(11-20) ordered ZnS0.6Se0.4 surface (R3m), 7.7 Å slab
functional: LDA
calculated lowest direct bandgap: 2.675 eV

(100) ordered HgSe0.4Te0.6 surface (C2), 10.3 Å slab
functional: revPBE
remark: doubtful: the cells may differ in a second way, such as a distortion that only some of them made, so their differences needn't come from the stated change
calculated lowest direct bandgap: 1.340 eV